DFT results

1. Zr5Sb3 (P63/mcm, No. 193): r²SCAN+rVV10 maximum local moment m_max 0.22 μB, magnetization 0.09 T, absolute spin polarisation at the Fermi level 22 %
2. EuY2O4 (Fd-3m, No. 227): r²SCAN maximum local moment m_max 6.59 μB, magnetization 0.00 T, ferromagnetic stabilization energy relative to the lowest competing magnetic order -3 meV per magnetic atom
3. SrLaNiO4 (Cmcm, No. 63): r²SCAN maximum local moment m_max 0.82 μB, magnetization 0.00 T, ferromagnetic stabilization energy relative to the lowest competing magnetic order -11 meV per magnetic atom
4. KMnO2 (Pmn21, No. 31): r²SCAN+U+rVV10 maximum local moment m_max 3.30 μB, magnetization 0.00 T, ferromagnetic stabilization energy relative to the lowest competing magnetic order -46.9 meV per magnetic atom
5. VWPt2 (P4/mmm, No. 123): r²SCAN maximum local moment m_max 0.96 μB, magnetization 0.12 T, absolute spin polarisation at the Fermi level 4 %, ferromagnetic stabilization energy relative to the lowest competing magnetic order 4.3 meV per magnetic atom
6. Co8H (P-3m1, No. 164): r²SCAN maximum local moment m_max 1.98 μB, magnetization 1.87 T, absolute spin polarisation at the Fermi level 65 %, ferromagnetic stabilization energy relative to the lowest competing magnetic order 141 meV per magnetic atom
7. CdCl2-type NiCl2 (R-3m, No. 166): r²SCAN+U maximum local moment m_max 1.67 μB, magnetization 0.00 T, ferromagnetic stabilization energy relative to the lowest competing magnetic order -1 meV per magnetic atom; vs observed: ordered moment = 2.11 μB (CdCl2 type, for Ni)
8. KV(SO4)2 (C2/m, No. 12): r²SCAN+U (remark: the magnetic order is undecided) maximum local moment m_max 1.57 μB, magnetization 0.00 T, ferromagnetic stabilization energy relative to the lowest competing magnetic order 0.0 meV per magnetic atom